First-principles data

* MoSi2 [I4/mmm, #139], vacancy-mediated migration of manganese, on Mo's site, paired with a vacancy of Mo: optB86b-vdW on r2SCAN geometries (remark: not checked against measurements; an upper bound; a lower path may be missing; activation energies built on it missed their lab check) migration barrier (within the (001) plane) 5.87 eV, top of the highest hop in which the guest moves (above the lowest guest-vacancy pair) 4.56 eV
* ClF3 adsorbate on dimerized Si0.5Ge0.5(100), 2×1 reconstruction, every dimer atom carrying exactly one Cl, coverage 0.82 per nm², reacted: split into Cl (on Si) and 3 × F (on Si), 3 Cl-F bonds opened: HSE06-D3//r2SCAN+rVV10 (remark: not checked against measurements; one random arrangement of the alloy; other products may be lower) reactive adsorption energy from the gas (negative if exothermic) -10.32 eV
* clean Si(100)-p(2×2) surface with asymmetric dimers, Cl atom (bonded to Ta; Cl-Ta 2.30 Å) of intact adsorbed TaCl5, coverage 0.85 per nm²: HSE06 ΔSCF on r2SCAN+rVV10 geometries (remark: not checked against measurements; partly dissociated, with a bond stretched by over 18%; at best metastable, as a reacted form is lower; less sure, as electrons probably drifted into a level that the hole pulls down; a charge-transfer final state, so the main line may lie higher) core-level Cl 2p3/2 binding-energy shift (relative to Cl bonded to Ta in gaseous TaCl5, a mean over 5 such atoms) -1.70 eV
* the reaction RhO(cod)* → Rh(cod)* + O* on Rh(100), cod: 1,5-cyclooctadiene: optB88-vdW//rev-vdW-DF2 (remark: the same calculation in rev-vdW-DF2 missed its lab check; the saddle has no imaginary mode on a rigid slab) activation barrier from the adsorbed reactant 0.15 eV
* amorphous 3:2:1 indium-gallium-zinc oxide, Ga atom (bonded to 4 O; 3.20 Å from the defect) at interstitial H (charge -1; as a hydroxyl; nearest metals Zn at 2.4 Å, Ga at 2.4 Å, Ga at 2.5 Å, Ga at 2.7 Å and In at 2.9 Å): r2SCAN (remark: not checked against measurements; a learned potential made the glass; metals trap two of the electrons, and in HSE06 such forms are almost never as stable as charge +1; includes a lasting rearrangement of the glass; without the cell's charged background, about 0.2 eV higher per unit of positive charge; with the core hole its sign may differ) initial-state Ga 1s binding-energy shift (relative to its element's mean in the defect-free film) -0.18 eV, initial-state Ga 1s binding-energy shift (relative to the same atom without the defect) 0.04 eV
* polar orthorhombic (Pca21) Hf0.5Zr0.5O2 with La on 6.25% of the cation sites and Cl on 3.12% of the anion sites, stress-free, one quasi-random Hf15Zr15La2O62Cl2 cell, uniform polarization reversal through the tetragonal structure: r2SCAN+rVV10 (remark: the tetragonal structure is distorted) volume per cation site (at the transition state) 35.72 Å³, theoretical band gap (at the transition state) 4.27 eV
* amorphous ternary oxide containing indium and zinc in a mole ratio of 1 to 2, Zn atom (bonded to 4 O; 3.31 Å from the defect) at an O vacancy holding one H (charge +1; as H on metal; the missing O was bonded to 1 In and 3 Zn; nearest metals Zn at 1.9 Å, Zn at 1.9 Å, In at 2.4 Å, Zn at 2.8 Å and In at 3.0 Å): HSE06 on r2SCAN geometries (remark: such values missed their lab check; a learned potential made the glass; includes a lasting rearrangement of the glass) quadrupole coupling C_Q of ⁶⁷Zn 23.8 MHz
* O interstitial in amorphous In-Ga-Zn-O (In:Ga:Zn = 2:1:3), at a site where it rests at charge 0 as a peroxide ion, with O bonded to Ga at 1.91 Å, In at 2.38 Å, and O bonded to Zn at 2.01 Å, Zn at 2.02 Å, Zn at 2.15 Å: HISS (remark: a learned potential made the glass; not checked against measurements, and a related check on crystals missed; a single hole may be bound too weakly; one site in one model; includes a lasting rearrangement of the glass) transition level above valence band (-1/-2) 0.83 eV
* gas-phase ligand exchange between MoO2I2 and Al(C2H5)3 to form MoO2(C2H5)I and Al(C2H5)2I: r2SCAN-D4//ωB97X-D3(BJ) (remark: not checked against measurements) reaction enthalpy at 298 K -47.4 kJ/mol
* ClF3 adsorbed on a β-Si3N4(0001) surface terminated with 6.0 OH nm⁻² and 6.0 NH nm⁻², coverage 0.67 per nm², intact: r2SCAN+rVV10 (remark: the surface is metastable, as it has a lower form; at best metastable, as a reacted form is lower in r2SCAN+rVV10) net Bader charge on the adsorbate -0.14 e, vacuum level shift on adsorption -0.10 eV
* aqueous conversion of [Ce(C2H3O2)2(H2O)6]²⁺ (bicapped square antiprismatic, singlet, ligand bound by 4 carboxyl O) to [Ce(C2H3O2)2(H2O)7]²⁺ (capped square antiprismatic, singlet, ligand bound by 2 carboxyl O), balanced by liquid water; ligand, in any protonation state: acetate: r2SCAN-D4/SMD//B3LYP-D4 with no outer waters (remark: not checked against measurements) standard Gibbs energy change at 25 °C 18.0 kJ/mol
* initially clean SrO-terminated tetragonal SrTiO3(001) slab with 7.4 HBr per square nanometre adsorbed, 1.21 nm² cell: r2SCAN+rVV10 (remark: a rebuilt layer, which a real surface needn't reach; from a provisional projection) mean ICOHP of the intact back bonds to Sr, Ti before the modification (surface O bonded to 1 H of the added atoms) -2.38 eV, mean ICOHP of the intact back bonds to Sr, Ti after the modification (surface O bonded to 1 H of the added atoms) -1.70 eV
* V2N [P-31m, #162], interstitial tin atom: r2SCAN Bader charge of Sn -0.89 e, magnetic moment of Sn 0 μB, relaxation volume 24.5 Å³, shortest Sn-V distance 2.38 Å
* an O vacancy with added H near the interface of amorphous HfO2 on amorphous Al2O3, 0.9 Å into the amorphous HfO2 from interface 1: HSE06 (remark: one site in one model; the defect moves or rebonds away from this site; a lower structure may be missing; the passivant doesn't stay bonded at the defect; includes a wider rearrangement of the stack; not checked against measurements) binding energy (positive if bound) relative to interstitial H 5.8 Å into the amorphous HfO2 (Fermi level at the VBM of amorphous HfO2) -0.39 eV, binding energy (positive if bound) relative to interstitial H 5.8 Å into the amorphous HfO2 (Fermi level at mid-gap of amorphous HfO2) -0.39 eV
* InGaZnO4 (amorphous, low density, 4.75 g/cm³), metal with the most spin at an O vacancy (charge +1): HSE06 on r2SCAN geometries (remark: not checked against measurements; a learned potential made the glass; this method's Ga and In couplings were 30 to 70% too small in two measured radicals; the isotropic part lacks core polarization; such forms are almost never the stable ones; some sites may ionize in a larger cell) isotropic ¹¹⁵In hyperfine coupling (mean over 22 sites where that is In) 3739 MHz, isotropic ¹¹⁵In hyperfine coupling (lowest of 22 sites where that is In) 1763 MHz, isotropic ¹¹⁵In hyperfine coupling (highest of 22 sites where that is In) 7194 MHz, scatter (1σ) of the isotropic ¹¹⁵In hyperfine coupling (over 22 sites where that is In) 1627 MHz, isotropic ¹¹⁵In hyperfine coupling (mean over the 7 sites where it's bonded to 3 O) 4758 MHz, isotropic ¹¹⁵In hyperfine coupling (mean over the 13 sites where it's bonded to 4 O) 3169 MHz
* otherwise clean adatom-reconstructed Ge(111)-2×2 surface, reaction I* + H* → HI(g) (recombinative desorption) at an adatom and the nearest rest atom (Ge-I and Sn-H), 1.66 nm² cell: r2SCAN+rVV10 (remark: this method missed its lab check on barriers; the saddle may be that of another motion) activation barrier 1.03 eV, reverse barrier (from the adsorbed products) 0.05 eV, overall barrier (largest rise from any state to a later one, desorption included) 1.33 eV